Calculated properties

We ran HSE06 on rhombohedral AuIn2Ag2Sb [R-3m, rhombohedral] and found that its calculated band gap is 0.00 eV.
We ran MS0 on cubic InSnCu4 [F-43m, cubic] (lattice fixed to that of InNbCu4) and found that its D(E) averaged from about 0.2 eV below to about 0.2 eV above EF is 0.237 states/eV per atom.
We ran LDA+SOC on PbSi4C [Imm2] (remark: doubtful: it includes the strain energy of another functional's geometry) and found that its E_form is 0.50 eV per atom.
We ran HSE06 on rhombohedral InAl4P4Sb [R3m, rhombohedral] (lattice fixed to that of InAl4P4As) and found that its calculated band gap is 0.76 eV.
When triclinic Ga4In2N2Sb3As [P1, triclinic] is calculated with PET-OMAD-S (machine-learned potential), the cell volume per atom is 22.3 Å^3/atom.
When MoMn3Ge2C2 [P3m1] is calculated with HSE06 (remark: doubtful: the cell isn't fully relaxed), the D(E) averaged from about 0.2 eV below to about 0.2 eV above EF is 0.334 states/eV per atom, the spin polarization P close to the Fermi level is 3.29 % and the highest spin moment of any atom is 3.679 μ_B.
We ran HSE06 on rhombohedral Sr2HgO3 [R-3m, rhombohedral] and found that its calculated band gap is 3.68 eV.
We ran PBEsol on tetragonal Rb2HgGeSe4 [I-42m, tetragonal] (-0.5% (100) biaxial strain) and found that its lowest Γ-point phonon frequency excluding acoustic modes (imaginary reported as negative) is 35.25 1/cm, its ⟨ε∞⟩ is 6.177 and its zero-frequency electronic refractive index (directional average) is 2.485.
We ran HSE06 on Ca2AuGa [Fm-3m] and found that its elastic modulus C44 is 36.36 GPa, its Poisson's ratio (Voigt–Reuss–Hill average) is 0.281, its vL (polycrystal) is 3.571 km/s, its vt (polycrystal) is 1.973 km/s and its elastic Debye temperature θD is 225.2 K.
We ran PET-MAD-S 1.6 (machine-learned potential) on tetragonal Sc2Al3 [P4/m, tetragonal] and found that its cell volume per atom is 18.7 Å^3/atom.
When tetragonal K2HgSnSe4 [I-42m, tetragonal] (-1.5% (001) biaxial strain) is calculated with HSE06, the calculated min. direct gap is 2.424 eV, the energy difference ΔE with respect to the unstrained lattice is 1.883 meV per atom and the half-trace of the in-plane stress tensor (compression negative) is -0.703 GPa.
When tetragonal TiSi [P4/mmm, tetragonal] is calculated with LDA, the average electron speed at the Fermi level is 5.032 10⁵ m/s.
We ran MACE-MPA-0 (machine-learned potential) on orthorhombic TaPt [Amm2, orthorhombic] (lattice fixed to that of MoPt) (remark: without LO-TO splitting) and found that its top zone-centre optical mode is 193 1/cm.
We ran PBEsol on hexagonal Mg2LaZnP3 [P63/mmc, hexagonal] and found that its calculated min. direct gap is 1.316 eV.
When trigonal LaAl2Si2 [P-3m1, trigonal] is calculated with r²SCAN, the ρph(300 K) in the ab plane is 14.68 micro-ohm cm, the ρc (phonon-limited, 300 K) is 88.03 micro-ohm cm, the electron-phonon coupling parameter is 0.332 and the average distance an electron travels between collisions at 300 K is 9.115 nm.
We ran MACE-MPA-0+D3(BJ) (machine-learned potential) on hexagonal TeAsI [P63mc, hexagonal] and found that its E_form is -0.29 eV per atom.
When orthorhombic ScGeSe3 [Cmc21, orthorhombic] is calculated with rVV10, the cell volume per atom is 24.8 Å^3/atom.
When tetragonal KCdP [P4/nmm, tetragonal] is calculated with r²SCAN, the cell volume per atom is 25.8 Å^3/atom.
When monoclinic PbBiO2F [P21/m, monoclinic] is calculated with SevenNet-0 (machine-learned potential), the cell volume per atom is 19.0 Å^3/atom.
We ran DD-RSH-CAM on tetragonal BaNbNO2 [P4mm, tetragonal] and found that its calculated min. direct gap is 4.027 eV.
We ran PBEsol on monoclinic MgCd2ZnS4 [Pm, monoclinic] and found that its ⟨ε∞⟩ is 5.586 and its zero-frequency electronic refractive index (directional average) is 2.364.
We ran r²SCAN on ZrNbB4 [Immm] and found that its D(E) averaged from about 0.2 eV below to about 0.2 eV above EF is 0.254 states/eV per atom, its unscreened plasma energy averaged over polarisation directions is 6.811 eV and its directionally averaged resistivity–mean free path product is 9.001 10⁻¹⁶ Ω m².
When tetragonal LuScTi4Co6 [I4/mmm, tetragonal] is calculated with PBEsol, the compression modulus is 153 GPa.
When CaYIr2Ga [Imm2] (+1.5% shear strain between [001] and [100]) is calculated with PBEsol, the lowest Γ-point phonon frequency excluding acoustic modes (imaginary reported as negative) is 89.59 1/cm.